Simulation summary

| formula | symmetry | system | theory | remark | lowest principal value of the force dipole tensor at defect charge q = +1, Fermi level at the top of the valence band (positive when it dilates the crystal) [eV] | P2 (principal elastic dipole components ordered P1 ≤ P2 ≤ P3, positive = expansive), q = +1, EF = E_VBM [eV] | elastic dipole tensor, max. principal value (q = +1, EF at VBM, > 0 for expansion) [eV] |
|---|---|---|---|---|---|---|---|
| HfSiO4 | I41/amd, tetragonal | substitutional F on the O site next to a vacant O site (FO–VO), most stable configuration on the diffusion path | r²SCAN | a rival form or path lies close; not checked against measurements | -8.8 | -3.6 | -0.3 |